We ran r2SCAN-D4//ωB97X-D3(BJ) on the gas-phase dissociative electron attachment e⁻ + SiH2(NH2)2 → SiH(NH2)2 + H⁻ (remark: not checked against measurements) and found that its thermochemical threshold energy at 0 K is 3.07 eV.

We ran RPBE//rev-vdW-DF2 on SiH3Br(ads) → SiH2Br(ads) + H(ads) on Si-terminated C54-phase TiSi2(111) (remark: the saddle is mainly another motion than the bond's breaking) and found that its energy of the transition state relative to the gas-phase reactant is 0.48 eV.

When the dissociation of adsorbed SiH2Cl into adsorbed SiHCl and H on Mo(111) is calculated with r2SCAN+rVV10//rev-vdW-DF2 (remark: the same calculation in rev-vdW-DF2 missed its lab check; only an estimate, as no saddle converged; a reactant or product has no intact minimum; further bonds break past the saddle), the activation barrier from the adsorbed reactant is 0.25 eV.

We ran scalar-relativistic Hartree-Fock on the Ni–Zr pair (neutral atoms, isolated) (lowest-lying state found, unrestricted orbitals) (remark: unlike r2SCAN's) and found that its net number of unpaired spins (0.5 Å apart) is 2, its net number of unpaired spins (1.3 Å apart) is 0.00 and its net number of unpaired spins (1.8 Å apart) is 0.00.